DFT results

We ran TM on NbPd2 (I4/mmm) and found that its calculated energy gap is 0.00 eV.